{"compound": "Si vacancy near the interface of SiO2 on 4H-SiC(11-20)", "system": "in 4H-SiC, 3.8 Å from interface 2, site coordinated by 4 C", "method": "HSE", "remark": "one site in one model; one charge is only metastable; this method missed its lab check", "Fermi level above the 4H-SiC VBM at which charge states -3 and -4 have equal formation energy [eV]": 3.37, "-3/-4 charge-transition level with respect to the 4H-SiC CBM, positive below it [eV]": -0.23, "Et − Ev (-3/-4), a-SiO2 [eV]": 5.49, "trap depth below the conduction band of amorphous SiO2, -3/-4 transition [eV]": 1.99}